Simulation summary

crystal	system	theory	remark	soft-mode share of the ionic permittivity along a	soft-mode share of the ionic permittivity along c
NaCl-type MgO with 4 Be substituted for Mg per 16 formula units	one quasi-random cell, (111) film at +1% biaxial strain, space group P1, pseudocubic axes a ≤ b ≤ c	r²SCAN+rVV10	this method missed its lab check; for one orientation of the dopants; r2SCAN+rVV10 missed a lab check of how strain shifts anatase's soft mode	0.08	0.10